Calculated properties

DFT (PBE) gives TaNb₂WC₄ (space group #25) (+4.5% biaxial strain in the (001) plane) a density of states within about 0.2 eV of the Fermi energy of 0.702 states/eV per atom.